DFT results

According to vdW-DF-cx, the (100) surface plane of Ni₃GeSe₄ (I-42m, tetragonal) (10.7 Å film) has a work function Φ of 4.81 eV. At the HSE12s level, the (100) surface of U2W (I4/mmm) (8.5 Å film) shows a work function Φ of 3.21 eV.